First-principles data

Ge(110) with a monolayer of H (one on each outermost Ge atom), etch step (*Ge)(*GeH)GeF2 → the surface without it + GeF2(g) (GeF2 leaving; once the site has reacted with 1 HF), 1.36 nm² cell; r²SCAN+rVV10 (remark: this method missed its lab check on desorption); reaction energy for infinitely separated products 1.32 eV; energy required to desorb the volatile reaction product 0.38 eV
surface reaction cyclo[CH(O)CHCHCHCH](ads) → Cp(ads) + O(ads) on Pt(111); rev-vdW-DF2 (remark: not checked against measurements); reaction energy with each species adsorbed separately -0.20 eV